Calculated properties

Calculations on the Pd_Ti defect in rutile titanium dioxide (charge +1, spin 1/2, about C1 symmetry, nucleus: Ti with 6 O at 1.80 to 2.16 Å, 2.16 Å from the atom with the most spin) with r²SCAN on HSE06 geometries (remark: not checked against measurements; a lower, rearranged state exists; the sign means little, as η is near 1) yield a nuclear quadrupole coupling constant CQ of ⁴⁷Ti of -23.0 MHz.